Simulation summary

hybrid DFT (HSE06) predicts that VWO$_5$ (Pmn2$_1$) ((001)-plane biaxial strain: +2.4%) has a maximum local spin moment of 1.023 μ_B. DFT (PBEsol) gives w-boron nitride (P6$_3$mc) ((11$\bar{2}$0)-plane biaxial strain: +2%) an elastic strain energy of 14.29 meV per atom and a mean in-plane stress (negative in compression) of 19.23 GPa.